Compound & Space group & Theory & Result \\
\hline
monoclinic SrMoF5 & C2/c & r²SCAN+U & electron density of states mass 5.3 m_e; effective density of conduction states at 300 K 3.1e+20 per cm³; distance to the next conduction band of its spin 0.28 eV; hole density of states mass 22 m_e; effective density of valence states at 300 K 2.6e+21 per cm³; distance to the next valence band of its spin 0.19 eV \\
tetragonal LiV4Ru5 & P4/mmm & DFT-r2SCAN & colour CIELAB (L*) 84; colour CIELAB (a*) -1; colour CIELAB (b*) 0.00; colour CIELAB (C*) 1 \\
tetragonal FeNbMoO6 & P4_2nm & r²SCAN+U & Neel temperature 86 K; mean field temperature 148 K; Curie Weiss temperature -16 K; magnon bandwidth 83 meV; fastest magnon speed 5.9 km/s; slowest magnon speed 3.6 km/s \\
BaRhZn2Ga & P4/mmm & DFT-r2SCAN & field gradient Vzz (Ba) 0.01 ×10²¹ V/m²; field gradient Vzz (Rh) 1.49 ×10²¹ V/m²; field gradient's asymmetry (Rh) 0.00; field gradient Vzz (Zn) -13.8 ×10²¹ V/m²; field gradient's asymmetry (Zn) 0.08; quadrupole coupling size (Zn) 40.7 MHz \\